crystal & space group & case & theory & remark & result \\
\hline
Y2Pt & Pnma & interstitial H & r2SCAN & - & single-atom hydrogen binding energy in the host 0.60 eV; volume occupied by a single inserted H atom 0.7 Å3; net cell magnetic moment change ΔM for one added H atom 0.00 μ_B \\
trigonal Sc-Mg compound ScMg₅ & #156 & H interstitial (Hᵢ) & r2SCAN & - & single-atom hydrogen binding energy in the host 1.09 eV; volume occupied by a single inserted H atom 1.4 Å3; net cell magnetic moment change ΔM for one added H atom 0.49 μ_B \\
rhombohedral Lu₁₅In₄HfN₂₀ (lutetium indium hafnium nitride) & #160 & H interstitial (Hᵢ) & r2SCAN & - & single-atom hydrogen binding energy in the host -1.12 eV; volume occupied by a single inserted H atom 4.3 Å3; net cell magnetic moment change ΔM for one added H atom 0.00 μ_B \\
hexagonal Pa-Ga compound PaGa₃ & #194 & H interstitial (Hᵢ) & r2SCAN & - & single-atom hydrogen binding energy in the host -0.32 eV; volume occupied by a single inserted H atom 3.4 Å3; net cell magnetic moment change ΔM for one added H atom 0.00 μ_B \\
half-Heusler TiNiSn & F-43m & interstitial H & r2SCAN & may include the filling of a band & single-atom hydrogen binding energy in the host -0.76 eV \\
hexagonal Th-Ni compound Th₇Ni₃ & #186 & H interstitial (Hᵢ) & r2SCAN & - & single-atom hydrogen binding energy in the host 0.52 eV; volume occupied by a single inserted H atom 1.6 Å3; net cell magnetic moment change ΔM for one added H atom 0.00 μ_B \\
hexagonal Ni₂P & - & H interstitial (Hᵢ) & r2SCAN & - & single-atom hydrogen binding energy in the host -1.29 eV; volume occupied by a single inserted H atom 5.3 Å3 \\
half-Heusler IrTaGe & - & H interstitial (Hᵢ) & r2SCAN & in a cell of 12 atoms, may include the filling of a band & single-atom hydrogen binding energy in the host -1.87 eV \\